crystal, case, method, remark, magnesium-25 hyperfine interaction along the principal axis of weakest coupling [MHz], ²⁵Mg A-tensor eigenvalue ranked second by absolute value [MHz], ²⁵Mg principal hyperfine coupling constant of largest magnitude [MHz]
MgO, "sodium–vacancy complex (Na_{Mg}–V_{O}), charge 0, spin 1/2, about C4v symmetry, nucleus: Mg with 5 O at 2.03 to 2.09 Å, with the most spin", HSE, the isotropic part lacks core polarization, -14.3, -14.3, -19.6